DFT results

| Crystal | System | Functional | Remark | Shortest interfacial B-N bond, adsorbate B to substrate N [Å] | min. d(H···Cl), H-bond with surface N-H as the donor [Å] | Maximum change in B–Cl bond length upon adsorption [Å] |
|---|---|---|---|---|---|---|
| BCl3 on the TiN(111) surface passivated by a complete layer of NH where the next N layer would be | molecular adsorption, coverage 1.08 nm⁻² | r²SCAN+rVV10 | an idealized termination | 1.54 | 2.23 | 0.176 |